compound & symmetry & system & theory & electron affinity [eV] \\
\hline
Ba2 Si1 & Pnma & (010) facet, 13.2 Å thin film & TASK & 0.7 \\